r²SCAN predicts that InPt<sub>4</sub>Sb<sub>3</sub>Sr<sub>2</sub> (space group P-4m2, #115) has a magnitude of the In quadrupole coupling constant of 127 MHz and a highest-frequency In NQR line of 21.2 MHz.

r²SCAN gives AsBiORu (space group P4/nmm, #129) a magnitude of the Bi quadrupole coupling constant of 100 MHz, a highest-frequency Bi NQR line of 16.7 MHz, a main component V<sub>zz</sub> of the EFG tensor at As of -5.10 ×10²¹ V/m², an electric field gradient asymmetry η at the arsenic nucleus of 0.00, a magnitude of the As quadrupole coupling constant of 38.4 MHz and a highest-frequency As NQR line of 19.2 MHz.

r2SCAN+U predicts that ClKMoO<sub>5</sub>P (space group P4/nmm, #129) has a magnitude of the Mo quadrupole coupling constant of 4.55 MHz, a highest-frequency Mo NQR line of 1.37 MHz, a main component V<sub>zz</sub> of the EFG tensor at P of 0.81 ×10²¹ V/m², an electric field gradient asymmetry η at the phosphorus nucleus of 0.01, a main component V<sub>zz</sub> of the EFG tensor at Cl of 3.48 ×10²¹ V/m² and an electric field gradient asymmetry η at the chlorine nucleus of 0.00.

r2SCAN+rVV10 predicts that Sr₂ScAlSe₅ (space group Cmc2₁, No. 36) has a magnitude of the Al quadrupole coupling constant of 5.12 MHz and a highest-frequency Al NQR line of 1.40 MHz.